DFT results

Crystal & Space group & Case & Functional & Volume per atom [A^3/atom] \\
\hline
monoclinic Cs$_2$SiS$_3$ & No. 12 & ε_[100] = +2%, uniaxial & HSE06 & 35 \\